Calculated properties

Q: What does ωB97M-V//ωB97X-D3(BJ) give for the gas-phase reaction e + SiH3(NH2) → SiH2(NH2) + H⁺ + 2e (remark: not checked against measurements)?
A: The minimum energy thermochemically required for the reaction at 0 K is 17.32 eV.

Q: What does PBE0-D3(BJ)//ωB97X-D3(BJ) give for the gas-phase dissociative electron attachment e⁻ + MoCl5(SH) → MoCl4(SH) + Cl⁻ (remark: not checked against measurements)?
A: The minimum energy thermochemically required for the reaction at 0 K is -2.45 eV.

Q: What does r2SCAN with a full core hole give for the O atom (of those within 4 Å) whose 1s level changes most at an O vacancy (charge 0) in amorphous mixed oxide of indium, gallium and zinc in the atomic proportions 2:1:2 (remark: such values missed their lab check; a learned potential made the glass; some sites may ionize in a larger cell)?
A: The mean O K-edge XAS centroid shift over 16 sites, relative to the same atom in the defect-free structure is -0.02 eV, the shift of the intensity-weighted mean energy of the oxygen K-edge absorption from the same atom's defect-free value, minimum over 16 sites is -0.33 eV, the shift in the centre of gravity of the O K-edge absorption with respect to the same atom in the absence of the defect, maximum across 16 sites is 0.20 eV, the spread (1 s.d.) of the shift in the centre of gravity of the O K-edge absorption among 16 sites is 0.14 eV, the average shift in the center of gravity of the O K-edge absorption relative to the same atom without the defect (4 sites with 2 Ga and 1 Zn nearest neighbors) is 0.03 eV and the average shift in the center of gravity of the O K-edge absorption relative to the same atom without the defect (4 sites with 2 In and 2 Zn nearest neighbors) is -0.05 eV.

Q: What does r2SCAN-D4//ωB97X-D3(BJ) give for the gas-phase dissociative electron attachment e⁻ + ZrF4(PMe3) → ZrF4⁻ + PMe3 (remark: not checked against measurements)?
A: The minimum energy thermochemically required for the reaction at 0 K is 0.28 eV.

Task: estimate the transition-state theory on r2SCAN+rVV10 (no better than guessing on published processes) result for the initial uptake of MoCl5 after the inhibitor butanethiol (100 Pa; a full layer wherever it stays) on wurtzite CoO(0001) with 5.7 bridging OH per nm² (a model of cobalt's native oxide) versus amorphous SiO2 with 4.1 OH per nm² (precursor at 10 Pa) (remark: this method missed its lab check on sticking probabilities; first steps on ideal surfaces, not a film's selectivity; one patch of a glass that a learned potential made; the limits are for a further step that takes 1 s or no time; the slab has a lower form; this approach missed its lab check on selectivity; uptake on SiO2 may be too low; uptake on oxidised Co is rough).
Answer: lower end of the estimated range of log10 of the oxidised Co versus SiO2 uptake-rate ratio at 250 °C -17.4, lower end of the estimated range of log10 of the oxidised Co versus SiO2 uptake-rate ratio at 400 °C -13.5, lower end of the estimated range of log10 of the oxidised Co versus SiO2 uptake-rate ratio at 550 °C -12.5, upper limit of log10 of the uptake rate on oxidised Co over that on SiO2 at 250 °C -14.3, upper limit of log10 of the uptake rate on oxidised Co over that on SiO2 at 400 °C -11.1 and upper limit of log10 of the uptake rate on oxidised Co over that on SiO2 at 550 °C -9.0

Q: What does transition-state theory on optB88-vdW//r2SCAN+rVV10 give for the reaction O-H* + Ru(EtCp)(dmpd) → O-Ru(dmpd)* + EtCpH (Ru(EtCp)(dmpd) = (2,4-dimethylpentadienyl)(ethylcyclopentadienyl)ruthenium) on methylated a-SiO2 (SiOCH model) with 2.8 Si-CH3 and 1.4 OH per nm² (1.45 nm² cell, gas at 10 Pa) (remark: r2SCAN+rVV10 missed its lab check on sticking probabilities; one patch of a glass that a learned potential made; the product can fall back, so it assumes a further step that takes 1 s; the slab may have a lower form; with estimated vibrations)?
A: The log10 of the site-normalized net reaction rate in s⁻¹ at 150 °C, with competing channels neglected is -12.4, the log10 of the site-normalized net reaction rate in s⁻¹ at 250 °C, with competing channels neglected is -12.8, the log10 of the site-normalized net reaction rate in s⁻¹ at 350 °C, with competing channels neglected is -12.4 and the log10 of the site-normalized net reaction rate in s⁻¹ at 450 °C, with competing channels neglected is -10.8.

Task: estimate the a collision-limit estimate on PBE0-D3(BJ) result for the gas-phase reaction InH2(nPr) → InH2 + nPr (remark: not checked against measurements).
Answer: log10 of the upper limit to the high-pressure-limit rate constant (s⁻¹) at 200 °C -8.0, log10 of the upper limit to the high-pressure-limit rate constant (s⁻¹) at 300 °C -3.4 and log10 of the upper limit to the high-pressure-limit rate constant (s⁻¹) at 400 °C -0.2

Q: What does rev-vdW-DF2//r2SCAN+rVV10 give for the reaction P(SiH3)3(g) → P(SiH3)2* + SiH3* (dissociative adsorption) at two neighbouring rebonded atoms at a step's foot (bare Si and bare Si) on otherwise H-terminated Si(001)-(2×1) with rebonded SB steps (4.73 nm² cell) (remark: not checked against measurements)?
A: The ΔE_ads before reaction (negative if bound) is -1.70 eV and the reaction energy from separated reactants to product is -2.93 eV.